trigonal CdSnTeO6 (P312, no. 149)
functional: DFT (PBEsol)
lowest optical phonon frequency at Γ (imaginary shown as negative): 104.1 cm⁻¹

hexagonal InGeSb (P6_3mc, no. 186)
functional: r2SCAN meta-GGA
lowest optical phonon frequency at Γ (imaginary shown as negative): 44.84 cm⁻¹

tetragonal Ti4HfRu (P4/mmm, no. 123)
functional: HSE06 hybrid DFT
lowest optical phonon frequency at Γ (imaginary shown as negative): 85.25 cm⁻¹

tetragonal Ni2AuIn (P4/mmm, no. 123)
functional: WC
lowest optical phonon frequency at Γ (imaginary shown as negative): 97.82 cm⁻¹

orthorhombic Au2AgAl (Cmmm, no. 65)
functional: PET-OMAD-S (machine-learned potential)
lowest optical phonon frequency at Γ (imaginary shown as negative): -42.62 cm⁻¹

CTe2 (Ibam)
functional: r2SCAN+D3(BJ)
lowest optical phonon frequency at Γ (imaginary shown as negative): 35.58 cm⁻¹

tetragonal Pt3Cu (I4/mmm, no. 139), at the lattice parameters of Co3Cu
functional: EAM (force field)
lowest optical phonon frequency at Γ (imaginary shown as negative): 125.1 cm⁻¹

trigonal Ga2AlBP4 (P3m1, no. 156)
functional: DFT (PBEsol)
lowest optical phonon frequency at Γ (imaginary shown as negative): 66.93 cm⁻¹

Ca3FeNb2O9 (P-3m1)
functional: r2SCAN meta-GGA
lowest optical phonon frequency at Γ (imaginary shown as negative): -172.1 cm⁻¹

orthorhombic TiCuB (Cmcm, no. 63), biaxial ε_∥ = -2.25%, (001) plane
functional: MACE-MPA-0 (machine-learned potential)
lowest optical phonon frequency at Γ (imaginary shown as negative): 146.9 cm⁻¹

AuBSe2 (I-42d)
functional: DFT (PBEsol)
lowest optical phonon frequency at Γ (imaginary shown as negative): -26.99 cm⁻¹

Nb3SeO8 (C2/m)
functional: rVV10
lowest optical phonon frequency at Γ (imaginary shown as negative): -326.8 cm⁻¹

orthorhombic CaAuLi (Imm2, no. 44)
functional: DFT (PBEsol)
lowest optical phonon frequency at Γ (imaginary shown as negative): 52.00 cm⁻¹

tetragonal HfAl2Mn3 (P4/mmm, no. 123), +1.8% shear deformation between [100] and [001]
functional: DFT (PBEsol)
remark: doubtful: it relaxed to a cell whose proportions differ from the given one's by over 8%
lowest optical phonon frequency at Γ (imaginary shown as negative): 119.6 cm⁻¹

spinel CdIn2O4, [001] axis strained uniaxially by +0.5%
functional: r2SCAN meta-GGA
lowest optical phonon frequency at Γ (imaginary shown as negative): 86.14 cm⁻¹

tetragonal Nb5Ru (P4/mmm, no. 123), [100] axis strained uniaxially by +0.8%
functional: HSE06 hybrid DFT
lowest optical phonon frequency at Γ (imaginary shown as negative): 83.25 cm⁻¹

tetragonal NbAs (I4_1md, no. 109), biaxial ε_∥ = -1.2%, (100) plane
functional: r2SCAN meta-GGA
lowest optical phonon frequency at Γ (imaginary shown as negative): 149.1 cm⁻¹

VNiSb (F-43m), at 2.5 GPa
functional: DFT-LDA
lowest optical phonon frequency at Γ (imaginary shown as negative): 216.7 cm⁻¹

BNbO4 (F-43m)
functional: DFT (PBEsol)
lowest optical phonon frequency at Γ (imaginary shown as negative): 34.23 cm⁻¹
relative permittivity ε_r (electronic contribution, averaged over directions): 2.831
static refractive index n(0) averaged over directions: 1.683
double refraction (n_e − n_o): 0.000

orthorhombic HfSn2 (Cmcm, no. 63)
functional: HSE06 hybrid DFT
lowest optical phonon frequency at Γ (imaginary shown as negative): 60.32 cm⁻¹

MgYPtGe2 (I-4m2)
functional: PET-OMat-S (machine-learned potential)
lowest optical phonon frequency at Γ (imaginary shown as negative): 71.98 cm⁻¹

rhombohedral Nb2Ru3Co (R-3m, no. 166), at the lattice parameters of Nb2Fe3Co
functional: HSE06 hybrid DFT
remark: doubtful: a control may not isolate what it is meant to, or may not be quite as described
lowest optical phonon frequency at Γ (imaginary shown as negative): -163.0 cm⁻¹

monoclinic MgCdHg2S4 (Cm, no. 8)
functional: SevenNet-l3i5 (machine-learned potential)
lowest optical phonon frequency at Γ (imaginary shown as negative): 26.76 cm⁻¹

orthorhombic VRh (Cmmm, no. 65), [001] axis strained uniaxially by +1.6%
functional: DFT-LDA
lowest optical phonon frequency at Γ (imaginary shown as negative): 139.7 cm⁻¹

tetragonal HfPd2 (I4/mmm, no. 139)
functional: MACE-MPA-0 (machine-learned potential)
lowest optical phonon frequency at Γ (imaginary shown as negative): 99.94 cm⁻¹

Cs2ScInBr6 (R-3)
functional: optPBE-vdW
lowest optical phonon frequency at Γ (imaginary shown as negative): 18.11 cm⁻¹

orthorhombic MnNiIrPt (Pmmm, no. 47), at the lattice parameters of VNiIrPt
functional: r2SCAN meta-GGA
lowest optical phonon frequency at Γ (imaginary shown as negative): 116.3 cm⁻¹

rhombohedral KCuCl2 (R-3m, no. 166), biaxial ε_∥ = -1%, (0001) plane
functional: DFT (PBEsol)
lowest optical phonon frequency at Γ (imaginary shown as negative): 86.59 cm⁻¹
relative permittivity ε_r (electronic contribution, averaged over directions): 2.337
static refractive index n(0) averaged over directions: 1.529
double refraction (n_e − n_o): 0.147

trigonal CaPbSO6 (P312, no. 149)
functional: vdW-DF2
lowest optical phonon frequency at Γ (imaginary shown as negative): 52.83 cm⁻¹

monoclinic B4N2AsP (Pm, no. 6), external pressure of 1.5 GPa
functional: HSE06 hybrid DFT
lowest optical phonon frequency at Γ (imaginary shown as negative): 171.0 cm⁻¹

ScSb2Se2S2Br (C2/m), +2% uniaxial strain along [010]
functional: DFT-LDA
lowest optical phonon frequency at Γ (imaginary shown as negative): 48.29 cm⁻¹

tetragonal MgHgTe2 (P-4m2, no. 115), +1% (001) biaxial strain, out-of-plane dimension fixed
functional: DFT (PBEsol)
lowest optical phonon frequency at Γ (imaginary shown as negative): 31.92 cm⁻¹